DFT results

BKS (force field) gives silicon dioxide in #180 (+0.75% uniaxial strain along [1-100]) an E(ε) − E(0) of 0.326 meV/atom and a σ (uniaxial, tension positive) of 1.018 GPa.
GGA-PBE predicts that a 2D form of ordered InSe0.5S0.5 (+2.4% uniaxial strain along a shortest lattice vector) has an E(ε) − E(0) of 2.522 meV/atom and a uniaxial stress (tension positive) of 1.128 N/m.
PET-OMat-S (machine-learned potential) gives famatinite-type Cu3AsSe4 (+0.75% uniaxial strain along [001]) an E(ε) − E(0) of 0.154 meV/atom and a σ (uniaxial, tension positive) of 0.299 GPa.
PBE+D3(BJ) gives WMoS2Se2 in P3m1 (+2% uniaxial strain along [11-20], other dimensions held) an E(ε) − E(0) of 4.651 meV/atom and a σ (uniaxial, tension positive) of 4.044 GPa.
GGA-PBEsol predicts that CuInAsCl in I212121 (+2.4% biaxial strain in the (001) plane) has an E(ε) − E(0) of 4.109 meV/atom and a mean biaxial stress (tension positive) of 1.208 GPa.
GGA-PBE predicts that Ti8BiO7 (titanium bismuth oxide) in #65 (+2.4% biaxial strain in the (001) plane) (remark: doubtful) has an E(ε) − E(0) of 13.16 meV/atom.
MACE-MPA-0 (machine-learned potential) gives SnCSi2O8 in #5 (-2.25% biaxial strain in the (001) plane) an E(ε) − E(0) of 2.027 meV/atom and a mean biaxial stress (tension positive) of -1.171 GPa.
DFT-LDA gives Nb5N6 in P63/mcm (+3% biaxial strain in the (11-20) plane, other dimensions held) an E(ε) − E(0) of 40.40 meV/atom and a mean biaxial stress (tension positive) of 19.13 GPa.
MACE-MPA-0 (machine-learned potential) gives HfNb3O8 (hafnium niobium oxide) in #47 (+0.8% biaxial strain in the (001) plane) an E(ε) − E(0) of 2.001 meV/atom and a mean biaxial stress (tension positive) of 3.169 GPa.
MACE-MPA-0 (machine-learned potential) predicts that aluminum in #225 (-1% biaxial strain in the (001) plane) has an E(ε) − E(0) of 1.114 meV/atom and a mean biaxial stress (tension positive) of -1.097 GPa.
PBE+D3(BJ) gives a sheet of SnGeSeTe (-1.6% uniaxial strain in its plane, at right angles to a shortest lattice vector) an E(ε) − E(0) of 0.637 meV/atom and a uniaxial stress (tension positive) of -0.266 N/m.
PET-OMat-S (machine-learned potential) predicts that Li7Ag2N3 in R-3m (+5.4% shear strain between [1-100] and [0001]) has an E(ε) − E(0) of 2.402 meV/atom and a shearing stress of 1.220 GPa.
PBE+D3(BJ) predicts that TiMoS4 (titanium molybdenum sulfide) in #187 (+1.5% shear strain between [11-20] and [1-100]) has an E(ε) − E(0) of 0.764 meV/atom and a shearing stress of 0.960 GPa.
Stillinger-Weber (force field) gives ordered ZnS0.5Se0.5 in #156 (-1.5% uniaxial strain along [11-20]) an E(ε) − E(0) of 1.335 meV/atom and a σ (uniaxial, tension positive) of -1.369 GPa.
RPBE gives wurtzite magnesium telluride (+3% biaxial strain in the (10-10) plane) an E(ε) − E(0) of 9.646 meV/atom and a mean biaxial stress (tension positive) of 1.499 GPa.
SevenNet-l3i5 (machine-learned potential) predicts that MnFePtNi in Pmmm (+0.8% biaxial strain in the (010) plane) has an E(ε) − E(0) of 1.023 meV/atom and a mean biaxial stress (tension positive) of 1.593 GPa.
PET-OMAD-S (machine-learned potential) predicts that Ga4Al4NP7 in #8 (+1.2% shear strain between [001] and [010]) has an E(ε) − E(0) of 0.380 meV/atom and a shearing stress of 0.549 GPa.
PET-OMat-S (machine-learned potential) gives ordered Sc0.8In0.2N in #71 (+1.6% biaxial strain in the (010) plane, other dimensions held) an E(ε) − E(0) of 7.961 meV/atom and a mean biaxial stress (tension positive) of 6.448 GPa.
GGA-PBEsol predicts that Hf3Nb2O10 (hafnium niobium oxide) in #139 (-1.2% biaxial strain in the (001) plane) has an E(ε) − E(0) of 6.469 meV/atom and a mean biaxial stress (tension positive) of -7.794 GPa.
MACE-MPA-0 (machine-learned potential) gives RuNbO4 in Cmmm (+2.4% uniaxial strain along [010]) an E(ε) − E(0) of 4.820 meV/atom and a σ (uniaxial, tension positive) of 5.618 GPa.
GFN1-xTB (tight binding) predicts that wurtzite gallium(III) nitride in #186 (+2.4% biaxial strain in the (10-10) plane, other dimensions held) has an E(ε) − E(0) of 10.38 meV/atom and a mean biaxial stress (tension positive) of 5.029 GPa.
GGA-PBEsol predicts that Ca2Nb2O7 in Fd-3m (+1% biaxial strain in the (110) plane, other dimensions held) has an E(ε) − E(0) of 2.694 meV/atom and a mean biaxial stress (tension positive) of 3.490 GPa.
rev-vdW-DF2 predicts that Ge2SbAsTe5 in P3m1 (-0.8% uniaxial strain along [1-100]) has an E(ε) − E(0) of 0.304 meV/atom and a σ (uniaxial, tension positive) of -0.608 GPa.
PET-OMat-S+D3(BJ) (machine-learned potential) predicts that a sheet of CdTeMoO6 (+0.5% biaxial strain in its plane) has an E(ε) − E(0) of 0.360 meV/atom and a mean in-plane 2D stress (positive = tensile) of 0.732 N/m.